{"compound": "Cu2In2SiS6", "space_group": "Cc", "system": "neutral Cu vacancy (site 2 of 2), 44-atom cell, from the pure elements", "method": "SevenNet-l3i5 (machine-learned potential)", "formation energy [eV]": 0.43}
{"compound": "KNa2YI6", "space_group": "R3", "system": "neutral Na vacancy (V_{Na}) (site 1 of 2), 30-atom cell, from the pure elements", "method": "SevenNet-l3i5+D3(BJ) (machine-learned potential)", "formation energy [eV]": 1.90}
{"compound": "GdAl3C3", "space_group": "P6_3/mmc", "system": "neutral Al vacancy (V_{Al}) (3-fold site), 42-atom cell, from the pure elements", "method": "PET-OMat-S (machine-learned potential)", "formation energy [eV]": 5.01}
{"compound": "Rb2CaMgSb2", "space_group": "P-4m2", "system": "neutral Sb vacancy (V_{Sb}), 24-atom cell, from the pure elements", "method": "hybrid DFT (HSE06)", "remark": "doubtful: it includes the strain energy of another functional's geometry", "formation energy [eV]": 3.44}
{"compound": "Cu7Zn2", "space_group": "P-62m", "system": "neutral Cu vacancy (V_{Cu}) (12-fold site), 27-atom cell, Zn-rich", "method": "hybrid DFT (HSE06)", "remark": "doubtful: it includes the strain energy of another functional's geometry", "formation energy [eV]": 0.59}
{"compound": "Sr2AgCu3Sb4", "space_group": "P-4m2", "system": "neutral Cu vacancy (V_{Cu}) (4-fold site), 30-atom cell, from the pure elements", "method": "DFT-PBEsol", "formation energy [eV]": 0.28}
{"compound": "RbGaHf2O6", "space_group": "P4/mmm", "system": "neutral Ga-on-Hf antisite defect (Ga_{Hf}), 30-atom cell, from the pure elements", "method": "DFT (r2SCAN)", "formation energy [eV]": 7.30}
{"compound": "Ge2Si3C2", "space_group": "Cm", "system": "neutral Ge vacancy (site 3 of 4), 42-atom cell, from the pure elements", "method": "r²SCAN+SOC", "remark": "doubtful: it includes the strain energy of another functional's geometry", "formation energy [eV]": 4.13}
{"compound": "TiCu6GeSe8", "space_group": "I-4m2", "system": "neutral Se vacancy (next to 3 Cu and 1 Ti), 32-atom cell, from the pure elements", "method": "DFT-PBEsol", "formation energy [eV]": 2.19}
{"compound": "YAuSi", "space_group": "P31m", "system": "neutral Si vacancy (V_{Si}) (next to 6 Au and 3 Y), 27-atom cell, from the pure elements", "method": "r²SCAN+D3(BJ)+SOC", "remark": "doubtful: it includes the strain energy of another functional's geometry", "formation energy [eV]": 0.90}
{"compound": "Rb4MnBr6", "space_group": "R-3c", "system": "neutral Br vacancy (V_{Br}), 44-atom cell, from the pure elements", "method": "DFT-PBEsol", "formation energy [eV]": 3.57}
{"compound": "CrSi", "space_group": "P4/nmm", "system": "neutral C interstitial, 32-atom cell, Cr-rich", "method": "vdW-DF-cx", "remark": "doubtful: it includes the strain energy of another functional's geometry", "formation energy [eV]": 2.14}
{"compound": "ordered InP0.2As0.2Sb0.6", "space_group": "Imm2", "system": "neutral In vacancy (V_{In}) (site 4 of 5), 30-atom cell, from the pure elements", "method": "DFT (r2SCAN)", "formation energy [eV]": 3.19}
{"compound": "HfPtPd2Te8", "space_group": "P3m1", "system": "neutral native Te interstitial (Te_{i}), 36-atom cell, from the pure elements", "method": "PET-MAD-S 1.6 (machine-learned potential)", "formation energy [eV]": 1.08}
{"compound": "Fr2ScInCl6", "space_group": "Fm-3m", "system": "neutral Cl vacancy, 30-atom cell, from the pure elements", "method": "hybrid DFT (HSE06)", "remark": "doubtful: it includes the strain energy of another functional's geometry", "formation energy [eV]": 3.75}
{"compound": "Ga4Al2N3P3", "space_group": "P2", "system": "neutral P vacancy (V_{P}) (next to 2 Al and 2 Ga), 24-atom cell, from the pure elements", "method": "hybrid DFT (HSE06)", "remark": "doubtful: it includes the strain energy of another functional's geometry", "formation energy [eV]": 1.75}
{"compound": "ZrSnS2Te2", "space_group": "P-3m1", "system": "neutral S vacancy, 24-atom cell, from the pure elements", "method": "rev-vdW-DF2", "formation energy [eV]": 3.75}
{"compound": "ScAu4Zn2Al", "space_group": "R-3m", "system": "neutral Al-on-Sc antisite defect (Al_{Sc}), 32-atom cell, from the pure elements", "method": "SOGGA", "remark": "doubtful: it includes the strain energy of another functional's geometry", "formation energy [eV]": 1.71}
{"compound": "BeCdHg6Se8", "space_group": "P-42m", "system": "neutral Se vacancy (V_{Se}) (next to 1 Be), 32-atom cell, from the pure elements", "method": "hybrid DFT (HSE06)", "remark": "doubtful: it includes the strain energy of another functional's geometry", "formation energy [eV]": 1.65}
{"compound": "AgCu2Al2", "space_group": "P4/mbm", "system": "neutral Cu vacancy (V_{Cu}), 40-atom cell, from the pure elements", "method": "DFT-PBEsol", "formation energy [eV]": 0.35}
{"compound": "MgScIr4Ga2", "space_group": "P4/mmm", "system": "neutral Ga-on-Mg antisite defect (Ga_{Mg}), 32-atom cell, from the pure elements", "method": "optB88-vdW", "remark": "doubtful: it includes the strain energy of another functional's geometry", "formation energy [eV]": -0.21}
{"compound": "TiV2Cr", "space_group": "P4/mmm", "system": "neutral interstitial H atom (H_{i}), 32-atom cell, from the pure elements", "method": "PET-OMat-S (machine-learned potential)", "formation energy [eV]": -0.58}
{"compound": "ZrInSb2", "space_group": "Amm2", "system": "neutral Zr-on-Sb antisite defect (Zr_{Sb}) (5-fold site), 24-atom cell, from the pure elements", "method": "DFT (r2SCAN)", "formation energy [eV]": 1.89}
{"compound": "KNa2Ag3P2", "space_group": "R-3m", "system": "neutral interstitial H atom (H_{i}), 32-atom cell, from the pure elements", "method": "AM05", "remark": "doubtful: it includes the strain energy of another functional's geometry", "formation energy [eV]": 0.84}